{"compound": "Mo5Ir4Ni", "space_group": "P4/mmm, No. 123", "method": "PBEsol", "remark": "without LO-TO splitting", "top zone-centre optical mode [cm-1]": 255}
{"compound": "Sc5Au4In", "space_group": "P4/mmm, No. 123", "method": "PBEsol", "remark": "without LO-TO splitting", "top zone-centre optical mode [cm-1]": 255}
{"compound": "In2V2O7", "space_group": "C2/m, No. 12", "method": "PBEsol", "remark": "without LO-TO splitting", "top zone-centre optical mode [cm-1]": 760}
{"compound": "Mo2Ru5", "space_group": "R-3m, No. 166", "method": "PET-OMat-S (machine-learned potential)", "remark": "without LO-TO splitting", "top zone-centre optical mode [cm-1]": 222}